DFT results

ZrO2:Si (Pca2₁, Si on 6.25% of cation sites) (0% biaxially strained (111) film, disorder represented by a single Zr30Si2O64 SQS, concerted polarization flip, polar and spacer layers exchanging roles) was studied in PBEsol (remark: not checked against measurements), where its ferroelectric switching energy barrier equals 13.6 meV per formula unit, its end-point energy difference of the switching path (final minus initial) at fixed dopant arrangement equals 0.0 meV per formula unit and its spontaneous polarisation along c, taken as half the switched charge equals 42.0 μC cm⁻².
Within HSE06 on r2SCAN+rVV10 geometries, gallium-doped wurtzite Al0.75Sc0.25N (25% of cation sites) (fully relaxed, one Al24Sc12Ga12N48 SQS, lowest unconstrained polarization switching pathway found for 48 f.u.) (remark: not checked against measurements) is found to have a ferroelectric switching energy barrier of 79.5 meV per formula unit.
wurtzite GaN with Lu on 41.7% of the cation sites (stress-free, one quasi-random Ga28Lu20N48 cell, uniform polarization reversal through the layered hexagonal structure) was studied in HSE06 on r2SCAN+rVV10 geometries (remark: not checked against measurements), where its ferroelectric switching energy barrier equals 185.2 meV per formula unit.
polar orthorhombic (Pca21) ZrO2 with Y on 6.25% of the cation sites and compensating vacancies on 1.56% of the O sites ((001) film at +1% biaxial strain, one quasi-random Zr30Y2O63 cell, uniform polarization reversal through the tetragonal structure) was studied in LDA (remark: not checked against measurements; the tetragonal structure is no minimum here, so the path may pass by others), where its ferroelectric switching energy barrier equals 32.5 meV per formula unit, its end-point energy difference of the switching path (final minus initial) at fixed dopant arrangement equals 12.2 meV per formula unit and its spontaneous polarisation along c, taken as half the switched charge equals 48.1 μC cm⁻².
boron-doped wurtzite GaN (8.33% of cation sites) ((0001) film with ε_xx = ε_yy = -1% in the film plane, one Ga44B4N48 SQS supercell, all dipoles reversed together via the layered hexagonal structure) was studied in r2SCAN+rVV10 (remark: not checked against measurements), where its ferroelectric switching energy barrier equals 522.4 meV per formula unit and its end-point energy difference of the switching path (final minus initial) at fixed dopant arrangement equals -0.1 meV per formula unit.
orthorhombic Pca2₁ HfO2 (film orientation (111), biaxial strain -2%, switching mode uniform, path with polar and spacer layers exchanged) was studied in LDA (remark: not checked against measurements), where its ferroelectric switching energy barrier equals 66.4 meV per formula unit and its spontaneous polarisation along c, taken as half the switched charge equals 60.7 μC cm⁻².
Within PBEsol, dysprosium-doped wurtzite AlN (4.17% of cation sites) (fully relaxed, one Al46Dy2N48 SQS, lowest unconstrained polarization switching pathway found for 48 f.u.) (remark: not checked against measurements) is found to have a ferroelectric switching energy barrier of 82.4 meV per formula unit.
polar orthorhombic (Pca21) Hf0.5Zr0.5O2 with Mg on 3.12% of the cation sites and compensating vacancies on 1.56% of the O sites ((001) film at 0% biaxial strain, one quasi-random Zr16Hf15MgO63 cell, uniform polarization reversal with the polar and spacer layers swapping roles) was studied in HSE06 on r2SCAN+rVV10 geometries (remark: not checked against measurements), where its ferroelectric switching energy barrier equals 48.2 meV per formula unit.